First-principles data

RPBE run on Sn diffusion along the coincident-site Cu(111)/SiO2(0001) heterointerface (O-terminated α-quartz SiO2), commensurate 4:1 interface supercell, rotated 0°, SiO2 strained 2.8%/2.8% (remark: the same calculation in r2SCAN missed its lab check; an idealized interface) finished: E_seg relative to the most stable bulk Cu site (negative = bound) = -0.54 eV
DFT (r2SCAN) run on amorphous indium gallium oxide with an atomic In:Ga ratio of 3:1, O atom (bonded to 3 In and 1 Ga at 1.96 to 2.24 Å), sample 8, generated by quenching, no defect introduced (remark: such values missed their lab check; a learned potential made the glass) finished: C_Q(¹⁷O) = -3.08 MHz, EFG asymmetry parameter η = 0.14
LAK on r2SCAN geometries run on amorphous In-Ga-Zn oxide (In:Ga:Zn = 3:2:1), In atom (bonded to 6 O; 3.31 Å from the defect) at interstitial H (charge +1; as a hydroxyl; nearest metals Ga at 2.5 Å, In at 2.6 Å, In at 2.8 Å, In at 3.1 Å and In at 3.3 Å) (remark: such values missed their lab check, which had only other elements; a learned potential made the glass; the sign means little, as η is near 1) finished: ¹¹⁵In NMR quadrupolar coupling parameter C_Q = -226 MHz
B2GP-PLYP-D3(BJ)//ωB97X-D3(BJ) run on the gas-phase dissociative electron attachment e⁻ + ScCl2(OSiMe3) → ScCl2⁻ + OSiMe3 (remark: not checked against measurements) finished: thermochemical reaction threshold ΔE(0 K) = 4.48 eV
r2SCAN-D4//ωB97X-D3(BJ) run on gas-phase ligand-exchange reaction Ga(C2H5)2F + Zn(C2H5)2 → Ga(C2H5)3 + Zn(C2H5)F (remark: not checked against measurements) finished: ΔH of reaction at 298 K = 15.5 kJ/mol
HSE06 on r2SCAN geometries run on amorphous indium gallium oxide with an atomic In:Ga ratio of 1:5, Ga atom (bonded to 5 O; 2.32 Å from the defect) at an O vacancy (charge +2; the missing O was bonded to 4 Ga; nearest metals Ga at 2.2 Å, Ga at 2.3 Å, Ga at 3.1 Å, Ga at 3.1 Å and Ga at 3.1 Å) (remark: such values missed their lab check; a learned potential made the glass; includes a lasting rearrangement of the glass) finished: nuclear quadrupole coupling constant C_Q of ⁷¹Ga = -20.8 MHz
HSE06 on r2SCAN geometries run on a-In–Ga–Zn–O with cation ratio In:Ga:Zn = 1:4:1, O atom (bonded to 1 In and 2 Ga; 2.87 Å from the defect) at an O vacancy holding one H (charge +1; as H on metal; the missing O was bonded to 1 In, 1 Ga and 1 Zn; nearest metals Ga at 1.9 Å, In at 2.1 Å, Zn at 2.2 Å, Ga at 3.5 Å and Zn at 3.6 Å) (remark: such values missed their lab check; a learned potential made the glass) finished: C_Q(¹⁷O) = 6.93 MHz
HISS run on O vacancy in the vicinity of the a-SiO2/a-HfO2 interface, at a depth of 0.8 Å in amorphous SiO2 from interface 1 (remark: one site in one model; shallow levels aren't counted; a nearby site is lower; a lower state of another sort isn't counted) finished: preferred charge state for a Fermi level at the valence band top of amorphous HfO2 = 2 e, most stable charge state when EF lies at the CBM of a-HfO2 = 0.00 e
r2SCAN molecular dynamics run on S2W, S knock-on, 2H stacking, CN = 3 (W), N = 150 atoms, T = 0 K, lattice from r2SCAN+rVV10, recoil tilted ~3° from [000-1], 128° from the vector to a bonded atom, impact parameter b = 0.2 Å for the W 4.7 Å downrange (remark: not checked against measurements; not every stronger kick left damage; from the kinematics of one head-on collision with a free atom) finished: minimum incident Xe ion energy to transfer the threshold displacement energy (any surviving defect) = 13.8 eV, electron beam energy threshold for any lasting displacement damage = 114 keV
DD-r2SCAN run on polar orthorhombic HfO2 (Pca21), Mg_Hf–Ta_Hf pair, most stable geometry for each charge state (remark: not checked against measurements) finished: defect relaxation volume in charge state -1 at EF = E_VBM = -1.9 Å³, Ω_rel for q = -1 with EF at the conduction-band minimum = -3.7 Å³, strain derivative of the defect formation energy, dE_f/dε, for biaxial tension in the (001) plane, q = -1, EF at the VBM = 60 meV/%, strain coefficient of the formation energy for uniaxial stress along [100], tension positive, charge state q = -1, EF = VBM = 32 meV/%
PBE0-D3(BJ)//ωB97X-D3(BJ) run on the gas-phase protolysis In(OH)Cl2 + H2O → In(OH)2Cl + HCl finished: ΔH of reaction at 298 K = 83.0 kJ/mol
r2SCAN ΔSCF on r2SCAN+rVV10 geometries run on pristine Cu2O(111), O atom (in C2F3O2; bonded to C; accepting an H bond from O) of reacted CF3COOH (split into C2F3O2 (on Cu) and H (on O)), surface coverage 0.81 nm⁻² (remark: not checked against measurements; another termination may be more stable; the surface is metastable, as it has a lower form; includes a rearrangement of the slab; other products may be lower; less sure, as electrons probably drifted into a level that the hole pulls down) finished: O 1s XPS chemical shift referenced to the O atom bonded to C in the free CF3COOH molecule = -2.42 eV, O 1s core-level shift minus its initial-state part, relative to O bonded to C in gas-phase CF3COOH = -2.14 eV
r2SCAN+rVV10 on rev-vdW-DF2 geometries run on clean Pt(111), ordered monolayer of the sulfonic acid C8H18O3S (R-SO3H → RSO3* + ½ H2, R = octyl), 5 molecules/nm², 1 per cell (remark: not checked against measurements) finished: bare-substrate work function = 5.84 eV
DFT (r2SCAN) run on Hf0.5Zr0.5O2:(Sc,H) in the polar Pca2₁ phase, 6.25% cation-site Sc and 3.12% anion-site H, cell and ions relaxed to zero stress, single Hf15Zr15Sc2O62H2 SQS cell (remark: not checked against measurements) finished: calculated band gap Eg (counting any defect levels) = 4.52 eV
DFT (r2SCAN) run on amorphous In-Ga-Zn oxide (In:Ga:Zn = 2:1:3), Zn atom (bonded to 4 O; 3.16 Å from the defect) at an O vacancy (charge +2; the missing O was bonded to 2 In and 1 Zn; nearest metals Zn at 2.4 Å, Zn at 2.6 Å, In at 2.7 Å, In at 3.0 Å and In at 3.1 Å) (remark: not checked against measurements; a learned potential made the glass; without the cell's charged background, about 0.2 eV higher per unit of positive charge; with the core hole its sign may differ) finished: Zn 1s binding energy shift in the initial-state approximation, relative to the Zn mean in the pristine film = 0.20 eV, initial-state Zn 1s core-level binding energy shift relative to the same atom in the defect-free structure = -0.06 eV
ωB97M-V/SMD//B3LYP-D4 with no outer waters run on aqueous [TiCl4(OH)(H2O)]²⁻, octahedral, doublet finished: highest occupied molecular orbital (HOMO) energy = -7.648 eV, lowest unoccupied MO energy (orbital may be spatially diffuse) = 0.658 eV, gas-to-solution transfer energy (continuum solvent model) = -744.1 kJ/mol, dipole moment about the center of mass = 7.50 D